Calculated properties

At the r2SCAN with semicore states level, an O atom (bonded to 2 In, 1 Ga and 1 Zn at 1.88 to 2.51 Å) in a-InGaZnO4 obtained at a quenching rate of 3 K ps⁻¹ (defect-free, quenched sample 5) (remark: such values missed their lab check; a learned potential made the glass) shows a ¹⁷O C_Q of -2.17 MHz.

At the r2SCAN+rVV10 level, the reaction MoOCl4 → MoOCl3* + Cl* (dissociative adsorption) on uncovered Cu(111) surface (0.88 nm² cell) shows a zero-point vibrational energy (ZPVE) correction to the reaction energy of the product relative to the separated reactants of -0.01 eV.

At the scalar-relativistic CCSD(T) level, an isolated neutral Ne–Ti atom pair (lowest electronic state found, relative to the separate atoms) (remark: not checked against measurements) shows a potential energy of interaction with the atoms 2.6 Å apart of 0.266 eV and a potential energy of interaction with the atoms 2.8 Å apart of 0.178 eV.

At the a mean-field microkinetic model on RPBE//rev-vdW-DF2 (worse than guessing on published processes) level, thermal ALD of iridium from (1,3-butadiene)(cyclopentadienyl)iridium and H2 on Ir(211) (doses: 10 Pa for 2 s then 100 Pa for 10 s, with 5 s purges) (remark: this model missed its lab check; every site acts as a step edge in the model; the precursor already loosens a ligand as it lands; the model has no sink for the precursor's carbon, so any that stays limits growth) shows a minimum temperature of the ALD window, scanned from 50 to 400 °C of 50 °C.

According to scalar-relativistic r2SCAN, an isolated neutral Ba–La atom pair (lowest electronic state found, spin-unrestricted) has a 2M_S at R = 1.4 Å of 5, a 2M_S at R = 1.5 Å of 5, a 2M_S at R = 1.6 Å of 5, a 2M_S at R = 1.8 Å of 3, a 2M_S at R = 2 Å of 3 and a 2M_S at R = 2.2 Å of 3.

At the scalar-relativistic r2SCAN level, an isolated neutral V–Cd atom pair (lowest electronic state found) shows an energy gap between the two lowest electronic configurations found at 0.8 Å of 0.38 eV, an energy gap between the two lowest electronic configurations found at 0.9 Å of 0.37 eV, an energy gap between the two lowest electronic configurations found at 1 Å of 0.34 eV, an energy gap between the two lowest electronic configurations found at 1.1 Å of 0.83 eV, an energy gap between the two lowest electronic configurations found at 1.2 Å of 0.09 eV and an energy gap between the two lowest electronic configurations found at 1.3 Å of 0.45 eV.

At the r2SCAN+rVV10 level, single Nb atom on freestanding 1H-phase WS2 monolayer with two S vacancies on opposite faces at nearest sites (remark: not checked against measurements) shows a barrier to cross the sheet from its landing position of 4.16 eV.

At the r2SCAN level, Cu–vacancy pair on the Al sublattice in tetragonal copper dialuminide (I4/mcm, #140) (remark: this method missed its lab check on diffusion in compounds; a lower path may exist) shows a basal-plane migration energy of 0.69 eV, a basal-plane diffusion activation energy Q, E_f + Em, stoichiometric composition at 300 °C of 2.50 eV, an activation energy for migration along [001] of 0.69 eV and an activation energy for diffusion along c (formation + migration), stoichiometric crystal at 300 °C of 2.50 eV.

According to ωB97M-V/SMD//B3LYP-D4, the intermediate in the aqueous cleavage of the Si-F bond of Si(SiH3)3-F (a cluster model of silicon after a halogen's etch) by OH⁻ (6 further explicit waters, etchant at 1 mol/L, associative path; at this point: adduct) has a WBI of the Si–F bond to the leaving group of 0.33, an IAO partial charge of the central Si of 0.61 e, a net atomic charge of the leaving F from IAO population analysis of -0.70 e and a Wiberg bond index (WBI) for the new Si-O bond of 0.50.

According to CCSD(T)//ωB97X-D3(BJ), the gas-phase electron–TeH(SH) collision process yielding the Te(SH)⁺ fragment ion, a neutral H atom and 2 free electrons (remark: not checked against measurements; a ground state's spin is unsure) has a thermodynamic energy threshold E_thr at 0 K of 11.09 eV.

At the r2SCAN+rVV10//rev-vdW-DF2 level, scission of surface-bound Mo(C2H4)Cl3 into surface-bound MoCl3 and C2H4 on Mo(110) (remark: the same calculation in rev-vdW-DF2 missed its lab check; further bonds break past the saddle) shows a forward activation barrier from the adsorbed reactant of 0.58 eV.

At the DD-r2SCAN level, a Si-vacancy complex (Si_C–V_C) in cubic carbon (Fd-3m, #227) (in its lowest form at each charge) shows an acceptor level (0/-1) above Ev of 1.55 eV, a d(ET − EV)/dp, 0/-1 level of -2 meV/GPa and a pressure derivative of the (0/-1) level depth below the conduction-band minimum of 7 meV/GPa.

According to r2SCAN+rVV10, Hf0.5Zr0.5O2 + 12.5 at.% Al + 12.5 at.% Ta (cation basis), orthorhombic Pbca, antipolar (stress-free, one quasi-random Hf12Zr12Al4Ta4O64 cell) has an average volume per cation of 32.11 Å^3.

At the RPBE//rev-vdW-DF2 level, the reaction C2H2* → 2 CH* on Ru(10-11) shows a forward activation barrier from the adsorbed reactant of 0.41 eV and an Ea,app (from the gas-phase reactant) of -2.20 eV.

According to r2SCAN-D4/SMD//B3LYP-D4, the aqueous cleavage of the Si-O bond of Si(OH)2-O in the ring Si(OH)2O(Si(OH)2O) (a cluster model of strained SiO2) by H3PO4 (3 further explicit waters, etchant at 1 mol/L, associative path) (remark: this method missed its lab check; in ωB97M-V/SMD it lies below a neighboring minimum, so is no barrier from that side; a structure keeps a stray imaginary mode) has a relative Gibbs energy of TS1 (Si-O formation, 25 °C, separated reactants taken as zero) of 13.0 kJ mol⁻¹.

According to PBEsol on HSE06 geometries, Ga on N's site in wurtzite GaN (P63mc) (charge 0, spin 1, about C3v symmetry, nucleus: N with 4 Ga at 1.92 to 1.97 Å, 3.39 Å from the atom with the most spin, mean of 3 alike) has an isotropic hyperfine parameter A_iso of ¹⁴N of 2.99 MHz, a dipolar hyperfine coupling T of ¹⁴N (A∥ = A_iso + 2T) of 0.94 MHz and a Voronoi spin population of the atom of 0.035 electrons.

According to r2SCAN ΔSCF on r2SCAN+rVV10 geometries, a surface Hf atom (bonded to 3 O and 4 F, and to O of the adsorbate; 2.2 Å below the adsorbate-free surface's top heavy atom) beside intact adsorbed RuO4 on fluorinated monoclinic HfO2(-111) surface (18.3 F/nm²) (coverage 0.76 per nm²) (remark: its lab check passed, but had no case like this; the surface is metastable, as it has a lower form; a bond of the surface opens; less sure for a transition metal in a compound) has a Hf 4f7/2 core-level shift with respect to the substrate line of 1.03 eV, an initial-state contribution to the Hf 4f7/2 core-level shift relative to the substrate peak of 0.82 eV and a relaxation contribution to the Hf 4f7/2 chemical shift with respect to the substrate peak of 0.21 eV.

According to rev-vdW-DF2//r2SCAN+rVV10, MoCl5 adsorbed on a full inhibitor layer of aniline (bound by aniline → C6H6N* + H*; 1.4 per nm²) on dried a-SiO2 substrate with strained Si exposed at the surface and free OH at 1.4 groups/nm² (1.45 nm² cell) (remark: not checked against measurements; one patch of a glass that a learned potential made; the slab has a lower form) has an E_ads of the molecule (negative = bound) of -0.96 eV.

At the r2SCAN ΔSCF on r2SCAN+rVV10 geometries level, a C atom (bonded to H, 2 C and N; one of 2 alike) of intact adsorbed SiH3(NiPr2) on bare α-Al2O3(0001) (coverage 0.73 per nm²) (remark: not checked against measurements; at best metastable, as a reacted form is lower) shows a core-level C 1s binding-energy shift (relative to C bonded to H, N and 2 C in gaseous SiH3(NiPr2)) of -0.20 eV, an initial-state part of the C 1s shift (relative to C bonded to H, N and 2 C in gaseous SiH3(NiPr2)) of 0.75 eV and a final-state (screening) part of the C 1s shift (relative to C bonded to H, N and 2 C in gaseous SiH3(NiPr2)) of -0.95 eV.

According to r2SCAN-D4/SMD//B3LYP-D4 with no outer waters, the aqueous conversion of [TiO(H3PO4)(H2O)4]²⁺ (distorted octahedral, singlet, ligand bound by 1 phosphoryl O, protonated at phosphoryl O ×3) to [TiO(H3PO4)(H2O)5]²⁺ (pentagonal bipyramidal, singlet, ligand bound by 1 phosphoryl O, protonated at phosphoryl O ×3) (balanced by liquid water; ligand, in any protonation state: phosphate) (remark: not checked against measurements) has a standard Gibbs energy change at 25 °C of 18.3 kJ mol⁻¹.

At the HSE06 level, interstitial F in bixbyite In2O3 (Ia-3) (charge -1) shows a d(F–O) for the 4th–6th nearest O atoms of 2.54 angstrom and a k_stretch(F–O) for the 4th–6th nearest O of 3.4 eV/Å².

At the r2SCAN+rVV10 level, Mg and Si co-doped wurtzite AlN (12.5% and 12.5% of cation sites, respectively) (stress-free, one quasi-random Al36Mg6Si6N48 cell) shows an average volume per cation of 20.91 Å^3, a c-to-a ratio of 1.600 and a ⟨u⟩ of 0.3820.

At the transition-state theory on optB88-vdW//r2SCAN+rVV10 level, the reaction Ru(tmm)(CO)3 → Ru(tmm)(CO)2* + CO (Ru(tmm)(CO)3 = tricarbonyl(trimethylenemethane)ruthenium) on hydroxylated monoclinic ZrO2(-111), with 4.5 bridging OH per nm² (1.33 nm² cell, gas at 10 Pa) (remark: r2SCAN+rVV10 missed its lab check on sticking probabilities) shows a log10(net TOF / s⁻¹) at 150 °C, without competing reactions of -9.1, a log10(net TOF / s⁻¹) at 250 °C, without competing reactions of -7.5, a log10(net TOF / s⁻¹) at 350 °C, without competing reactions of -6.4 and a log10(net TOF / s⁻¹) at 450 °C, without competing reactions of -5.6.

According to rev-vdW-DF2, Sc(CH3C(O)CHC(CH2)O) adsorbed on Sc/Si-terminated ScSi(010) (axes c < a < b) (remark: this method missed its lab check) has a formation energy w.r.t. Sc(s) + CH4(g) + H2O(g) + H2(g) of 1.89 eV.

According to DD-r2SCAN, Ga on Si's site next to In on Si's site in diamond cubic Si (Fd-3m) (in its lowest form at each charge) has an Ω_rel for q = -1 with EF at the valence-band maximum of 14.3 Å^3, a charge-state -1 relaxation volume, Fermi level pinned to the conduction band edge of 17.1 Å^3, a formation energy shift per percent of tensile biaxial (001) strain, q = -1, at EF = EV of -112 meV/%, a strain sensitivity of the defect formation energy under [110] uniaxial tensile stress, signed minimum over orientations (q = -1, Fermi level at VBM) of -80 meV/% and a max. dE_f/dε over orientations (uniaxial stress ∥ [110], tensile ε > 0, q = -1, EF = E_VBM) of -25 meV/%.

At the rev-vdW-DF2 level, the dissociation of Ta(CH3C(CH2)(CH3)N)* into Ta* and CH3C(CH2)(CH3)N* on Si-terminated TaSi2(10-12) (remark: this method missed its lab check; the saddle has no imaginary mode on a rigid slab; the surface itself rearranges) shows a forward activation barrier from the adsorbed reactant of 1.60 eV.

At the scalar-relativistic r2SCAN level, an isolated neutral Li–Kr atom pair (lowest electronic state found, the interaction energy over the bare nuclei's repulsion) (remark: not checked against measurements) shows a screening function φ(0.8 Å) of 0.0359, a screening function φ(0.9 Å) of 0.0281, a screening function φ(1 Å) of 0.0221, a screening function φ(1.1 Å) of 0.0171, a screening function φ(1.2 Å) of 0.0131 and a screening function φ(1.3 Å) of 0.00983.

According to ωB97X-D3(BJ), the gas-phase reaction HfCpCl3 + SiH3OSiOSiH3 → Hf(SiCl(OSiH3)2)CpCl2 (second reactant: a molecular model of a twofold Si, which is a silylene; surface modeled: silica) (remark: another of the model's groups binds in the highest saddle, which may lie too low) has a relative entropy ΔS of the singlet TS in step 2 of 2 at 298 K and 1 bar (separated reactants as zero) of -207.5 J/(mol K) and a ZPE(TS) − ΣZPE(separated reactants) for step 2 of 2 on the singlet path of 5.5 kJ mol⁻¹.

According to scalar-relativistic Hartree-Fock, an isolated neutral Cl–Rh atom pair (lowest electronic state found, relative to the separate atoms) (remark: not checked against measurements) has a potential energy of interaction with the atoms 0.6 Å apart of 798.1 eV, a potential energy of interaction with the atoms 0.7 Å apart of 485.2 eV, a potential energy of interaction with the atoms 0.8 Å apart of 295.2 eV, a potential energy of interaction with the atoms 0.9 Å apart of 176.8 eV, a potential energy of interaction with the atoms 1 Å apart of 108.1 eV and a potential energy of interaction with the atoms 1.1 Å apart of 67.76 eV.

At the ωB97M-V/SMD//B3LYP-D4 level, the first transition state in the aqueous cleavage of the Si-H bond of Si(SiH3)(OH)2-H (a cluster model of silicon) by F⁻ (3 further explicit waters, etchant at 1 mol/L, associative path; at this point: Si-F forms) shows a WBI of the Si–H bond to the leaving group of 0.86, an IAO partial charge of the central Si of 1.26 e, a net atomic charge of the leaving H from IAO population analysis of -0.21 e and a WBI of the forming Si–F bond of 0.19.

According to scalar-relativistic MP2, an isolated neutral Ne–Bi atom pair (lowest electronic state found, relative to the separate atoms) (remark: not checked against measurements) has a potential energy of interaction with the atoms 0.8 Å apart of 270.3 eV.

According to B2GP-PLYP-D3(BJ)//ωB97X-D3(BJ), the gas-phase dissociative electron attachment e⁻ + MeOCH2CH2OMe → CH3OCH2CH2⁻ (as loosely held pieces) + OCH3 (parent molecule: 1,2-dimethoxyethane) (remark: not checked against measurements) has a thermodynamic energy threshold E_thr at 0 K of 2.45 eV.